First-principles data

CCSD(T)//PBE0-D3(BJ) gives the gas-phase reaction TiCl3(OtBu) → TiCl2(OtBu) + Cl an enthalpy of bond dissociation at 298 K of 392.5 kJ mol⁻¹. ωB97M(2)//PBE0-D3(BJ) gives the gas-phase reaction VCl3(OtBu) → VCl3 + OtBu (remark: not checked against measurements) an enthalpy of bond dissociation at 298 K of 361.5 kJ mol⁻¹.